Calculated properties

LC-ωPBE-D3(BJ)/SMD//B3LYP-D4 run on the aqueous cleavage of the Si-N bond of Si(NHSiH3)2(OH)-NHSiH3 (a cluster model of silicon nitride) by water (helped by NH3), 3 further explicit waters, etchant at 1 mol/L, associative path (remark: this method missed its lab check; the change with temperature is unreliable; ωB97M-V's Si-N barriers are far below those from measured etch rates) finished: log10(k_Eyring/s⁻¹) per bond at 80 °C with 1 mol/L etchant = 0.9